Simulation summary

According to ωB97M-V/SMD//B3LYP-D4, the aqueous cleavage of the Si-N bond of Si(NH2)3-NHSiH3 (a cluster model of silicon nitride) by H2O2 (keeping its O-O bond) (3 further explicit waters, etchant at 1 mol/L, associative path) (remark: this method missed its lab check; ωB97M-V's Si-N barriers are far below those from measured etch rates) has a maximum Gibbs energy rise from the reactants or any minimum to a later transition state at 25 °C of 54.5 kJ/mol, a log10 of the pseudo-first-order Eyring rate constant per bond in s⁻¹ at 25 °C and 1 mol/L etchant of 3.2 and a common logarithm of the per-bond second-order rate constant k2 in L mol⁻¹ s⁻¹ (Eyring theory, 25 °C, infinite dilution) of 3.2.
At the PBE0-D3(BJ)/SMD//B3LYP-D4 level, aqueous Si-O bond rupture in the Si(NH2)2(OH)-OSiH3 cluster model of Si oxynitride with HF2⁻ as the etching species (3 further explicit waters, etchant at 1 mol/L, a second alternative to the lowest path found, associative path) (remark: this method missed its lab check) shows a maximum Gibbs energy rise from the reactants or any minimum to a later transition state at 25 °C of 77.1 kJ/mol.
At the r2SCAN-D4/SMD//B3LYP-D4 level, Si–Sn bond cleavage in SiH3-SnH3 (a cluster model of SiGeSn) by OH⁻ in aqueous solution (3 further explicit waters, etchant at 1 mol/L, associative path) (remark: this method missed its lab check) shows a maximum Gibbs energy rise from the reactants or any minimum to a later transition state at 25 °C of 51.3 kJ/mol and a log10 of the pseudo-first-order Eyring rate constant per bond in s⁻¹ at 25 °C and 1 mol/L etchant of 3.8.
According to PBE0-D3(BJ)/SMD//B3LYP-D4, the aqueous cleavage of the Si-Cl bond of Si(OSiH3)3-Cl (a cluster model of SiO2 with leftover Cl) by F⁻ (3 further explicit waters, etchant at 1 mol/L, associative path) (remark: this method missed its lab check; rough, as its top isn't a saddle) has a maximum Gibbs energy rise from the reactants or any minimum to a later transition state at 25 °C of 47.8 kJ/mol and a log10 of the pseudo-first-order Eyring rate constant per bond in s⁻¹ at 25 °C and 1 mol/L etchant of 4.4.
At the LC-ωPBE-D3(BJ)/SMD//B3LYP-D4 level, the aqueous cleavage of the Sb-O bond of Sb(OH)2-OSb(OH)2 (a cluster model of the native oxide of a III-V compound of Sb) by OH⁻ (3 further explicit waters, etchant at 1 mol/L, associative path) (remark: this method missed its lab check) shows a maximum Gibbs energy rise from the reactants or any minimum to a later transition state at 25 °C of 28.3 kJ/mol and a log10 of the pseudo-first-order Eyring rate constant per bond in s⁻¹ at 25 °C and 1 mol/L etchant of 7.8.
At the LC-ωPBE-D3(BJ)/SMD//B3LYP-D4 level, aqueous Ge–H oxidation of germanium, modeled as a GeH(GeH3)F-H cluster, with peracetic acid as the oxidant (3 further explicit waters, etchant at 1 mol/L, multistep oxidation) (remark: this method missed its lab check; B3LYP-D4 and ωB97M-V disagree, so the saddle may be misplaced; ωB97M-V's barriers for Ge and SiGe are far above those from measured etch rates) shows a maximum Gibbs energy rise from the reactants or any minimum to a later transition state at 25 °C of 156.2 kJ/mol and a log10 of the pseudo-first-order Eyring rate constant per bond in s⁻¹ at 25 °C and 1 mol/L etchant of -14.6.
According to PBE0-D3(BJ)/SMD//B3LYP-D4, acid hydrolysis of the Si–N bond in the silicon nitride cluster model Si(OH)3-NHSiF3 by H3O⁺ in aqueous solution (3 further explicit waters, etchant at 1 mol/L, associative path) (remark: this method missed its lab check; probably too high, as the hydronium must stay beside the bond; ωB97M-V's Si-N barriers are far below those from measured etch rates) has a maximum Gibbs energy rise from the reactants or any minimum to a later transition state at 25 °C of 82.1 kJ/mol and a log10 of the pseudo-first-order Eyring rate constant per bond in s⁻¹ at 25 °C and 1 mol/L etchant of -1.6.
At the ωB97M-V/C-PCM//B3LYP-D4 level, the wet-etch reaction in which aqueous HF2⁻ breaks the Ge-Ge bond of germanium modeled as a Ge(GeH3)(OH)2-GeH3 cluster (3 further explicit waters, etchant at 1 mol/L, an alternative to the lowest path found, direct path with no adduct) (remark: this method missed its lab check; ωB97M-V's barriers for Ge and SiGe are far above those from measured etch rates) shows a maximum Gibbs energy rise from the reactants or any minimum to a later transition state at 25 °C of 129.7 kJ/mol.
According to LC-ωPBE-D3(BJ)/SMD//B3LYP-D4, Si-F bond cleavage in SiH(SiH3)2-F (cluster model of halogen-etched Si) by aqueous OH⁻ (3 further explicit waters, etchant at 1 mol/L, associative path) (remark: this method missed its lab check; rough, as its top isn't a saddle) has a maximum Gibbs energy rise from the reactants or any minimum to a later transition state at 25 °C of 37.8 kJ/mol and a log10 of the pseudo-first-order Eyring rate constant per bond in s⁻¹ at 25 °C and 1 mol/L etchant of 6.2.
According to PBE0-D3(BJ)/SMD//B3LYP-D4, the aqueous cleavage of the Si-O bond of Si(CH2SiH3)(OH)2-OSiH3 (a cluster model of a low-k film or a silane's monolayer) by H3PO4 (3 further explicit waters, etchant at 1 mol/L, an alternative to the lowest path found, associative path) (remark: this method missed its lab check) has a maximum Gibbs energy rise from the reactants or any minimum to a later transition state at 25 °C of 78.2 kJ/mol.
At the PBE0-D3(BJ)/SMD//B3LYP-D4 level, the aqueous cleavage of the Si-O bond of SiF3-OSO2OH (a cluster model of SiO2 in sulfuric acid) by HF (3 further explicit waters, etchant at 1 mol/L, an alternative to the lowest path found, associative path) (remark: this method missed its lab check) shows a maximum Gibbs energy rise from the reactants or any minimum to a later transition state at 25 °C of 22.9 kJ/mol.
At the PBE0-D3(BJ)/SMD//B3LYP-D4 level, the aqueous cleavage of the Ge-O bond of Ge(OH)2F-OGe(OH)3 (a cluster model of GeO2) by OH⁻ (3 further explicit waters, etchant at 1 mol/L, associative path) (remark: this method missed its lab check) shows a maximum Gibbs energy rise from the reactants or any minimum to a later transition state at 25 °C of 50.4 kJ/mol and a log10 of the pseudo-first-order Eyring rate constant per bond in s⁻¹ at 25 °C and 1 mol/L etchant of 4.0.